{"compound": "B2 LuAu", "space_group": "Pm-3m", "method": "PBEsol", "density of states within about 0.2 eV of the Fermi level [states/eV per atom]": 0.465, "mean Fermi velocity [10⁵ m/s]": 7.367, "shear modulus (Hill average) [GPa]": 40.31, "Young's modulus (Hill average) [GPa]": 107.6, "elastic constant C11 [GPa]": 152.8, "elastic constant C12 [GPa]": 86.41}
{"compound": "ReIrCu2N6", "space_group": "R-3", "method": "r2SCAN", "density of states within about 0.2 eV of the Fermi level [states/eV per atom]": 0.579}
{"compound": "SnPbBa2O6", "space_group": "P4/mmm", "method": "r2SCAN", "remark": "doubtful", "density of states within about 0.2 eV of the Fermi level [states/eV per atom]": 0.152}
{"compound": "CuGaRbAs2", "space_group": "P-4m2", "system": "at 2 GPa", "method": "LDA", "remark": "doubtful", "density of states within about 0.2 eV of the Fermi level [states/eV per atom]": 0.197}
{"compound": "cubic Laves phase Pt2Na", "method": "r2SCAN", "remark": "doubtful", "density of states within about 0.2 eV of the Fermi level [states/eV per atom]": 0.382}
{"compound": "Zn2NF", "space_group": "P-4m2", "system": "at 5 GPa", "method": "PBEsol", "density of states within about 0.2 eV of the Fermi level [states/eV per atom]": 0.110}
{"compound": "γ-CuTi", "space_group": "P4/nmm", "system": "+1.6% uniaxial strain along [100]", "method": "AM05", "density of states within about 0.2 eV of the Fermi level [states/eV per atom]": 0.629, "mean Fermi velocity [10⁵ m/s]": 3.730}
{"compound": "W2CoGe3Si3", "space_group": "I4mm", "method": "r2SCAN", "density of states within about 0.2 eV of the Fermi level [states/eV per atom]": 0.183}
{"compound": "AlGaNP", "space_group": "Pmm2", "system": "-0.5% biaxial strain in the (010) plane", "method": "rVV10", "remark": "doubtful", "density of states within about 0.2 eV of the Fermi level [states/eV per atom]": 0.035}
{"compound": "NbTiN2", "space_group": "P4/mmm", "system": "-1% uniaxial strain along [100]", "method": "PBE", "density of states within about 0.2 eV of the Fermi level [states/eV per atom]": 0.475, "mean Fermi velocity [10⁵ m/s]": 7.681, "uniaxial stress, positive in tension [GPa]": -2.903}
{"compound": "TiRu3Al2", "space_group": "P-3m1", "method": "PBE", "density of states within about 0.2 eV of the Fermi level [states/eV per atom]": 0.616, "Drude plasma energy (mean over directions) [eV]": 4.445, "Drude plasma energy (in the basal plane) [eV]": 4.608, "Drude plasma energy (along c) [eV]": 4.099, "resistivity times mean free path, ρλ (mean over directions) [10⁻¹⁶ Ω m²]": 10.77, "resistivity times mean free path, ρλ (in the basal plane) [10⁻¹⁶ Ω m²]": 10.38}
{"compound": "Zn2NiPd", "space_group": "P4/mmm", "method": "PBEsol", "density of states within about 0.2 eV of the Fermi level [states/eV per atom]": 0.426, "mean Fermi velocity [10⁵ m/s]": 5.661}